Computed values

PET-MAD-S 1.6 (machine-learned potential) run on Bi2Ga2InP [P3m1] finished: K0 = 44 GPa
DFT-PBEsol run on GeSi7Zr4 [Cm] finished: E_form = -0.7 eV per atom
G0W0+BSE run on O4Sr2Ti [Pbam] finished: binding energy E_bind of the lowest momentum-direct exciton = 0.801 eV, energy of the lowest optically active exciton = 3.892 eV, 589 nm refractive index with excitonic contributions included = 2.183
DFT (LDA) run on CoNiO2 [R-3m] finished: electronic density of states near the Fermi level (within about 0.2 eV) = 0.611 states/eV per atom, average electron speed at the Fermi level = 1.995 10⁵ m/s
hybrid DFT (HSE06) run on NiSn [P63/mmc], -1.5% uniaxial strain along [0001] finished: calculated VBM–CBM gap = 0.0 eV
hybrid DFT (HSE06) run on Se2SnTe2W [P3m1] finished: electronic density of states near the Fermi level (within about 0.2 eV) = 0.237 states/eV per atom
hybrid DFT (HSE06) run on AgKO2 [Pmmm] (remark: without LO-TO splitting) finished: top zone-centre optical mode = 598 1/cm
MACE-MPA-0 (machine-learned potential) run on GaIrRhSc [F-43m] finished: E_form = -0.9 eV per atom
hybrid DFT (HSE06) run on CdSiN2 [I-42d] finished: calculated lowest direct band-gap energy E_dir = 3.613 eV
hybrid DFT (HSE06) run on Ag2Al2Cu3 [C2/m] finished: Debye temperature from elastic constants = 319.3 K
PET-OMAD-S (machine-learned potential) run on Cd4MgTe5 [I-4m2] (remark: without LO-TO splitting) finished: top zone-centre optical mode = 263 1/cm
DFT-PBEsol run on In5P4Sb [Imm2], -1.2% (100) biaxial strain (remark: doubtful: the gap is so narrow that the bands may be crossed or inverted) finished: calculated lowest direct band-gap energy E_dir = 0.068 eV
DFT (LDA) run on N4TiZr7 [Imm2] (remark: doubtful: it includes the strain energy of another functional's geometry) finished: energy relative to the composition-weighted average of Zr2N and Ti2N in their P42/mnm forms = 26.57 meV atom⁻¹
DFT-PBEsol run on BaO6PtW [P312] finished: static εr = 15
DFT (r2SCAN) run on AlInP2 [P3m1], under uniaxial strain of -2.25% in the [0001] direction, other dimensions fixed finished: avg. NN distance rNN = 2.393 Å, shortest center-to-vertex distance in the P coordination polyhedron = 2.336 Å, first-shell P bond distance (max.) = 2.525 Å
DFT (r2SCAN) run on I6K2RbY [R3] finished: E_form = -1.8 eV per atom